Simulation summary

- rhombohedral Cs₃F₃O₃Te (No. 146), substitutional Cl on the O site, substitution level 1/9: SevenNet-l3i5 (machine-learned potential) substitution energy 0.37 eV